Formula, Symmetry, Case, Method, Remark, Result
FeB-type TiSi, Pnma, "(100) surface, 13.1 Å film", DFT (PBE), -, average nearest-neighbor distance 2.468 Å; z_max − z_min of the slab's atomic positions 11.41 Å; shortest interatomic distance 2.380 Å
gallium(II) selenide, -, atomically thin sheet, DFT (PBE), -, average nearest-neighbor distance 2.480 Å; separation of the outermost nuclei along the surface normal 5.313 Å; length of lattice vector a 3.822 Å; b lattice parameter 22.53 Å; average distance from Se to its 3 nearest neighbors 2.508 Å
ordered WGe0.5Si1.5, "Amm2, orthorhombic", "(010) surface plane, 9.1 Å thin film", DFT (PBEsol), -, average nearest-neighbor distance 2.531 Å; z_max − z_min of the slab's atomic positions 7.348 Å; shortest interatomic distance 2.492 Å
MnP-type CrP, Pnma, "(001) surface, 8.9 Å film", DFT (PBE), doubtful, average nearest-neighbor distance 2.298 Å; z_max − z_min of the slab's atomic positions 8.077 Å; shortest interatomic distance 2.274 Å
AlCuLi2As2, "R3m, rhombohedral", "(11-20) surface plane, 6.2 Å thin film", DFT (PBEsol), -, average nearest-neighbor distance 2.447 Å; z_max − z_min of the slab's atomic positions 4.700 Å; shortest interatomic distance 2.357 Å
hexagonal sodium bismuthide, "P63/mmc, hexagonal", "(10-10) surface plane, 9.4 Å thin film", DFT (PBEsol), -, average nearest-neighbor distance 3.018 Å; z_max − z_min of the slab's atomic positions 7.587 Å; shortest interatomic distance 2.926 Å
SnMgAs2, "R3m, rhombohedral", "(11-20) surface plane, 4.3 Å thin film", DFT (PBE), -, average nearest-neighbor distance 2.555 Å; z_max − z_min of the slab's atomic positions 3.006 Å; shortest interatomic distance 2.531 Å
orthorhombic dicobalt silicide, -, "(001) surface plane, 3.5 Å thin film", DFT (PBEsol), -, average nearest-neighbor distance 2.282 Å; z_max − z_min of the slab's atomic positions 2.381 Å; shortest interatomic distance 2.222 Å